Computed values

Calculations on the initial uptake of bis(ethylcyclopentadienyl)ruthenium after the inhibitor (dimethylamino)trimethylsilane (100 Pa; a layer with a one-molecule gap in each cell wherever it stays, which leaves SiOCH with none) on TiN(111), with a full layer of O in the places of the next N, and H on one O in three versus methylated amorphous SiO2 (a model of SiOCH), with 2.8 Si-CH3 and 1.4 OH per nm² (precursor supplied at 10 Pa) with transition-state theory on rev-vdW-DF2//r2SCAN+rVV10 (no better than guessing on published processes) (remark: this method missed its lab check on sticking probabilities; first steps on ideal surfaces, not a film's selectivity; one patch of a glass that a learned potential made; the limits are for a further step that takes 1 s or no time; the slab may have a lower form; this approach missed its lab check on selectivity; uptake on SiOCH may be too high; uptake on oxidised TiN is rough) yield a lower bound of log10 of the oxidized-TiN-to-SiOCH uptake-rate ratio at 150 °C of 1.0 and an upper estimate of the log10 relative uptake rate, surface-oxidized TiN versus SiOCH, at 150 °C of 4.